Computed values

PET-OMAD-S (machine-learned potential) predicts that the (110) surface of WMoSi4 [P4/mmm] (4.6 Å film) has a surface energy of 2.2 J/m2.

DFT (PBE) predicts that RbYCdAs₂(010) [Cmc2₁] (22.5 Å film) (remark: doubtful: it includes the strain energy of another functional's geometry) has a surface energy of 0.9 J/m2.

MS2 predicts that ZnSiP₂(112̄0) [P3m1] (7.5 Å film) (remark: doubtful: it includes the strain energy of another functional's geometry) has a surface energy of 0.6 J/m2.

revPBE predicts that Al₅InAs₆(010) [Cm] (18.3 Å film) (remark: doubtful: it includes the strain energy of another functional's geometry) has a surface energy of 0.6 J/m2.